First-principles data

[scalar-relativistic r²SCAN] isolated system of one neutral magnesium atom and one neutral scandium atom, lowest electronic state found, relative to the separate atoms (remark: not checked against measurements): interaction energy at a separation of 0.45 Å = 813.8 eV, interaction energy at a separation of 0.5 Å = 596.7 eV, interaction energy at a separation of 0.6 Å = 343.8 eV, interaction energy at a separation of 0.7 Å = 216.5 eV, interaction energy at a separation of 0.8 Å = 146.6 eV, interaction energy at a separation of 0.9 Å = 102.7 eV
[r²SCAN-D4//ωB97X-D3(BJ)] the gas-phase dissociative ionization e⁻ + Ir(CO)2(NO) → Ir(CO)2⁺ + NO + 2 e⁻ (remark: not checked against measurements; a ground state's spin is unsure): thermochemical threshold at 0 K = 11.10 eV
[HISS] an O vacancy near the interface of SiO2 on Si3N4, 0.4 Å into the amorphous SiO2 from interface 1, at a site bonded to 2 Si, Fermi level at the VBM of amorphous Si3N4, against O2 molecules (remark: one site in one model; not checked against measurements): ΔH_f (q = +1) = 5.68 eV, ΔH_f (q = 0) = 5.67 eV
[RPA+rSE@PBEsol//r²SCAN+rVV10] adsorption system of TiCl4 on hydroxylated In2O3(111) (bixbyite), 3.4 bridging OH nm^-2, coverage 0.56 per nm², intact (remark: not checked against measurements; a bond of the surface opens): energy of adsorption, negative when adsorption is favorable = -2.51 eV
[HSE06 on r²SCAN+rVV10 geometries] ZB GaN containing 8.33% strontium and 8.33% titanium (cation basis), stress-free, one quasi-random Ga40Sr4Ti4N48 cell (remark: this method missed its lab check): calculated VBM–CBM gap (counting any defect levels) = 2.5 eV
[r²SCAN+rVV10] wurtzite AlN with 6.25% Zn and 2.08% W on the cation sublattice, stress-free, one quasi-random Al44Zn3WN48 cell: effective CN of Al = 4.0, d_mean(Al), bond length = 1.889 angstrom, effective CN of Zn = 3.9, d_mean(Zn), bond length = 2.013 angstrom, effective CN of W = 4.0, d_mean(W), bond length = 1.871 angstrom
[r2SCAN] wurtzite BeO in P63mc, F on O's site, charge +1: F–Be distance to the 3 nearest Be neighbors = 1.81 angstrom, k_stretch(F–Be) for the 3 nearest Be atoms = -1.1 eV/Å², interatomic distance r(F–Be) to the 4th closest Be atom = 1.89 angstrom, F–Be stretching force constant for the 4th nearest Be atom = -2.1 eV/Å²
[ωB97M-V/SMD//B3LYP-D4] hydrolytic Si–O bond cleavage in the tin silicate cluster Si(OH)3-OSn(OH)3 with aqueous H3O⁺ as the acid, 3 further explicit waters, etchant at 1 mol/L, associative path (remark: this method missed its lab check; includes the metal's uptake of water; the metal may hold too few waters; forms with a further bridge, which can be much lower, were left out): electronic energy change from the isolated reactants to the product complex = -109.1 kJ mol⁻¹
[PBEsol + Landauer transport] the Σ3 (110) twist grain boundary in fcc Cu (remark: the same calculation in r2SCAN missed its lab check; a lower structure may exist): resistance–area product (RA) = 0.118 fΩ m², mean electron reflection probability = 12.2 %, area-normalised Landauer conductance, G/A = 1.032 ×10¹⁵ S/m²
[PBEsol ΔSCF on r²SCAN+rVV10 geometries] hydroxylated monoclinic HfO2 (-111) facet with 2.3 terminal OH and 2.3 μ-OH groups per nm², C atom (bonded to 2 C and S) of intact adsorbed PhSH, coverage 0.76 per nm² (remark: not checked against measurements): core-level C 1s binding-energy shift (relative to C bonded to 2 C and S in gaseous PhSH) = -0.82 eV
[r²SCAN+rVV10] α-cristobalite SiO2(101) with 4.9 single silanols per nm², reaction O-SiMe2(NMe2)* + HCOOH → O-SiMe2(O2CH)* + HNMe2 (co-reactant's ligand exchange; following O-H* + SiMe2(NMe2)2 → O-SiMe2(NMe2)* + HNMe2; the grafted Si is bonded to one O of the surface), 1.63 nm² cell (remark: this method missed its lab check on barriers; the saddle may be that of another motion): activation barrier from the adsorbed state = 0.35 eV, ΔE‡ measured from the infinitely separated reactants = 0.08 eV, barrier for the back reaction of the adsorbed products = 0.84 eV, effective energy barrier including the desorption step (largest climb from any state to any later state) = 0.35 eV
[r2SCAN] monoclinic ZrO2 in P21/c, Pd on Zr's site, charge 0: Bader partial charge q on one zirconium atom lying 3.8 Å from the defect center = 2.66 e
[transition-state theory on r²SCAN+rVV10] wurtzite-type CoO(0001) surface with a bridging OH coverage of 5.7 nm⁻² (model of the native oxide of Co), reaction Ru(EtCp)2 → C14H17Ru* + H* (by C-H scission, and then H2O leaves to the gas; Ru(EtCp)2 = bis(ethylcyclopentadienyl)ruthenium) at a full inhibitor layer of acetylacetone (enol) (bound by Hacac + OH* → C5H7O2* + H2O; 2.8 per nm²), less one molecule per cell,, 1.40 nm² cell, gas at 10 Pa (remark: not checked against measurements; an unconfirmed saddle; with estimated vibrations): Arrhenius activation energy E_a with the adsorbed state as initial state, T = 250 °C = 1.09 eV, log10 of the frequency factor for reaction of the adsorbed molecule in s⁻¹ at 250 °C = 12.8, lg(k/s⁻¹) for the reaction starting from the adsorbed state, 250 °C = 2.3, lg(k_rev/s⁻¹), T = 250 °C = 12.1, log10 of the reaction probability per surface collision at 250 °C = -11.9
[HSE06 ΔSCF on r²SCAN+rVV10 geometries] amorphous InGaZnO4 with 6.9 OH groups/nm², surface Ga atom (bonded to 3 O, and to F of the adsorbate; 1.5 Å below the adsorbate-free surface's top heavy atom) beside reacted NF3 (split into FNO (with O from the slab, with no bond to the surface), F (on Ga and Zn) and F (on Ga)), coverage 0.86 per nm² (remark: its lab check passed, but had no case like this; one small patch, and a learned potential made the glass; the surface is metastable, as it has a lower form; its calibration, in a metal, may not carry over; other products may be lower): E_B(Ga 2p3/2) (adsorbate-free surface E_vac = 0, calibrated to one experimental line) = 1122.66 eV
[PBE0-D3(BJ)//ωB97X-D3(BJ)] the gas-phase dissociative ionization e⁻ + SiH3(NH2) → SiH2(NH2)⁺ + H + 2 e⁻ (remark: not checked against measurements): thermochemical threshold at 0 K = 10.43 eV
[RPBE//r²SCAN+rVV10] fluorinated (110) face of rutile-phase SnO2 carrying 9.3 fluorine atoms per square nanometer, reaction SnH3* + F* → Sn vacancy + SnH3F(g) at a top Sn atom (originally bonded to 5 O and 1 F), 1.29 nm² cell (remark: not checked against measurements; a state may be metastable; sensitive to the slab's thickness): energy required for desorption of the etch product = 0.46 eV